Calculated properties

K3VSe4 [I-43m, cubic] by r2SCAN+SOC => harmonic average of the effective mass of holes over crystal directions 0.941 m_e